Q: What does r²SCAN+rVV10 give for In2O2F6 in Fmmm?
A: The net magnetic moment is 0.1 μB/atom.

Q: What does r²SCAN give for Al2Fe3Si3 in P-1?
A: The elastic constant (C11) is 358 GPa, the elastic constant (C12) is 107 GPa, the elastic constant (C13) is 92.7 GPa, the elastic constant (C22) is 349 GPa, the elastic constant (C23) is 104 GPa and the elastic constant (C33) is 370 GPa.

Q: What does r²SCAN give for Cu6Pt2Pd in R-3m?
A: The mean Bader basin volume (Pd) is 15.4 Å³, the mean Bader basin volume (Pt) is 17.7 Å³ and the mean Bader basin volume (Cu) is 10.9 Å³.

Task: estimate the r²SCAN result for TmPtGe2 in Immm.
Answer: colour CIELAB (L*) 75, colour CIELAB (a*) 0.00, colour CIELAB (b*) 0.00 and colour CIELAB (C*) 0.00

Q: What does r²SCAN give for W4VTa in P4/mmm (remark: metallic, and in good metals electrons carry most of the heat)?
A: The bulk over shear modulus is 2.34, the longitudinal sound speed is 5.07 km/s, the transverse sound speed is 2.65 km/s, the mean sound speed is 2.96 km/s, the Debye temperature is 352 K and the minimum lattice thermal conductivity is 0.92 W/(m K).

Task: estimate the r²SCAN result for NbV2B6 in P6/mmm.
Answer: mean Bader charge (Nb) 1.45 e, mean Bader charge (V) 1.30 e and mean Bader charge (B) -0.67 e

Task: estimate the r²SCAN+U result for ZnFe3O13P3 in P21/m.
Answer: field gradient Vzz (Zn) -8.44 ×10²¹ V/m², field gradient's asymmetry (Zn) 0.24, quadrupole coupling size (Zn) 24.9 MHz and highest NQR line (Zn) 7.38 MHz

Task: estimate the r²SCAN result for Hf3TcRu2 in P4/mmm.
Answer: permittivity at 633 nm (ε1) 10 and permittivity at 633 nm (ε2) 23